{"compound": "adsorbed CH₃CH₂CH₃ on θ-CuAl₂(101) with mixed Al/Cu termination", "method": "rev-vdW-DF2", "C-C bond length within the adsorbate [Å]": 1.53}